First-principles data

When triclinic Hf2NbVN4 [P-1] (P-1 site ordering, fraction of unlike pairs = 80%) is calculated with PBEsol+SOC (remark: doubtful: it includes the strain energy of another functional's geometry), the formation energy is -1.52 eV per atom.

We ran rVV10 on monoclinic Mn2GeCl6 [C2/m] and found that its formation energy is -1.15 eV per atom.

We ran MACE-MPA-0 (machine-learned potential) on tetragonal MgCdZn2O4 [I-4m2] and found that its formation energy is -1.65 eV per atom.

When LuHI2 [P63/mmc] is calculated with vdW-DF, the formation energy is -1.40 eV per atom.

We ran hybrid DFT (HSE06) on GaInO3 [P2/m] (remark: doubtful: it includes the strain energy of another functional's geometry) and found that its formation energy is -1.60 eV per atom.

We ran SevenNet-0 (machine-learned potential) on orthorhombic TiGa2 [Cmmm] and found that its formation energy is -0.47 eV per atom.

We ran vdW-DF on monoclinic YGaAl2N4 [C2/m] (remark: doubtful: it includes the strain energy of another functional's geometry) and found that its formation energy is -1.08 eV per atom.

When tetragonal Y3ZnGa2 [I4/mmm] (I4/mmm site ordering, fraction of unlike pairs = 56%) is calculated with DFT (LDA) (remark: doubtful: it includes the strain energy of another functional's geometry), the formation energy is -0.57 eV per atom.

When rhombohedral SrPdBr6 [R-3] is calculated with TPSS (remark: doubtful: it includes the strain energy of another functional's geometry), the formation energy is -0.94 eV per atom.

We ran hybrid DFT (HSE06) on orthorhombic Ni3GeS4 [Pmm2] and found that its formation energy is -0.25 eV per atom.

We ran AM05 on Sn3Cd3STe5 [Cm] (remark: doubtful: it includes the strain energy of another functional's geometry) and found that its formation energy is -0.28 eV per atom.

When CdS (α, wurtzite, P63mc) is measured, the formation enthalpy is -34.5 kcal/mol (298 K). We ran PET-OMAD-S+D3(BJ) (machine-learned potential) on tetragonal cadmium sulfide [P42/mnm] and found that its formation energy is -0.61 eV per atom.

As measured, Al2SiO5 (Pnma) has a formation enthalpy of -2573.6 kJ/mol (sillimanite, 298.15 K). When sillimanite (Al2SiO5) [Pnma] is calculated with DFT (r2SCAN), the formation energy is -3.26 eV per atom.

We ran DFT (r2SCAN) on BaLuAgS2Te [Cmcm] and found that its formation energy is -1.65 eV per atom.

When trigonal Ta2MoSiC4 [P3m1] is calculated with hybrid DFT (HSE06) (remark: doubtful: it includes the strain energy of another functional's geometry), the formation energy is 0.16 eV per atom.

When monoclinic Rh2CoSe6 [C2/m] is calculated with DFT-PBEsol, the formation energy is -0.44 eV per atom.

When AgAlSnTe4 [I-4] is calculated with DFT (r2SCAN), the formation energy is -0.33 eV per atom.

We ran DFT (LDA) on tetragonal LiIn2AsS2 [I-4m2] and found that its formation energy is -0.73 eV per atom.

We ran SevenNet-0 (machine-learned potential) on tetragonal Ca2ZrTiO6 [P4/mmm] and found that its formation energy is -3.08 eV per atom.

We ran RPA@r2SCAN on tetragonal PdNiGe [P4/nmm] and found that its formation energy is -0.44 eV per atom.

We ran DFT (r2SCAN) on rhombohedral Lu4ZrSn3O14 [R-3m] and found that its formation energy is -3.06 eV per atom.

When hexagonal TiFeSi [P63/mmc] is calculated with RPA@r2SCAN (remark: doubtful: it includes the strain energy of another functional's geometry), the formation energy is -0.45 eV per atom.

We ran r2SCAN+D3(BJ) on orthorhombic GaAlS3 [Cmc21] and found that its formation energy is -1.10 eV per atom.

We ran DFT (LDA) on orthorhombic beryllium silicon nitride [Pca21] (remark: doubtful: it includes the strain energy of another functional's geometry) and found that its formation energy is -1.46 eV per atom.